Na5AuCl4 (space group C2/m) was studied in r2SCAN, where its V/N equals 22.7 Å3/atom.
Within BLYP, a (100)-oriented surface of ordered GaP₀.₆As₀.₄ (space group Imm2, no. 44) (slab thickness = 7.8 Å) is found to have an E_vac − E_CBM of 3.70 eV.
A (110)-oriented surface of Pb₂CdSnTe₄ (space group P4mm, no. 99) (slab thickness = 9.5 Å) was studied in LDA, where its E_vac − E_CBM equals 4.41 eV.
Within HSE12s, a (112̄0)-oriented surface of ordered LaIn₀.₂₅Ga₀.₇₅ (space group R3̄m, no. 166) (slab thickness = 10.6 Å) (remark: doubtful: the cells may differ in a second way, such as a distortion that only some of them made, so their differences needn't come from the stated change) is found to have a density of electronic states g(E) within roughly 0.2 eV on either side of the Fermi level of 0.584 states/eV per atom.
A neutral Cu-on-Te antisite in Rb2Cu2STe (space group Amm2) (36-atom cell, from the pure elements) was studied in HSE06 (remark: doubtful: it includes the strain energy of another functional's geometry), where its formation energy E_f equals 4.14 eV.
The (010) surface of Hg3Se2Te (space group Cc) (13.3 Å film) was studied in HSE06 (remark: doubtful: it includes the strain energy of another functional's geometry), where its surface energy σ equals 0.12 J m⁻².
Within r2SCAN, Ge substituting for Si in Si (space group Ia-3) (1 in 64) is found to have a substitution energy E_sub of 0.22 eV.
Within r2SCAN-L, As_Fe in FeAl₆ (space group Cmcm, no. 63) (site fraction 1/4) (remark: doubtful: it includes the strain energy of another functional's geometry) is found to have a substitution energy E_sub of 3.07 eV.
Within LDA, a (100)-oriented surface of BaSrSi (space group Pnma, no. 62) (slab thickness = 8.4 Å) is found to have a calculated energy band gap of 0.28 eV.
Neutral Baᵢ in BaRhBiO₆ (space group P312, no. 149) (vs. pure elements, 27 atoms/cell) was studied in AM05 (remark: doubtful: it includes the strain energy of another functional's geometry), where its formation energy E_f equals -4.07 eV.
Ba₆Au₃Sb₂As (space group Immm, no. 71) was studied in PBEsol (remark: doubtful), where its mh* (harmonic average over directions) equals 0.421 m₀.
Au_Ni in Ni₃In (space group Pm3̄m, no. 221) (site fraction 1/24) was studied in optPBE-vdW, where its density of electronic states g(E) within roughly 0.4 eV on either side of the Fermi level equals 1.119 states/eV per atom, its DOS spin polarization near EF equals -23.42 %, its total magnetic moment per cell equals 4.54 Bohr magnetons and its maximum local spin moment equals 0.256 Bohr magnetons.